First-principles data

phosphorus substituted for one aluminum atom 2.7 Å beneath the aluminum-terminated (110) surface of gamma TiAl, hkl relative to the axes of the 4-atom unit cell by BEEF-vdW on rescaled rev-vdW-DF2 geometries (remark: the same calculation in rev-vdW-DF2 missed its lab check on pure metals) → substitution energy (P taken from gaseous PH3 minus 3/2 H2, Al returned to solid Al) -0.43 eV, segregation energy (from the like site 5.5 Å deep, negative if this site is favored) 0.09 eV
Mn in place of one Ta atom in the top plane of the Ta(110) surface by BEEF-vdW on rescaled rev-vdW-DF2 geometries (remark: the same calculation in rev-vdW-DF2 missed its lab check on pure metals; a lower magnetic state may have been missed) → substitution energy (Mn taken from a free Mn atom, Ta returned to solid Ta) -3.32 eV